Calculated properties

formula & system & method & remark & gallium-71 quadrupolar coupling C_Q [MHz] \\
\hline
amorphous gallium-zinc oxide (2:1 Ga:Zn) & Ga atom (bonded to 4 O at 1.81 to 1.85 Å), quenched, defect-free, sample ID 5 & LAK on r2SCAN geometries & such values missed their lab check; a learned potential made the glass & 6.2 \\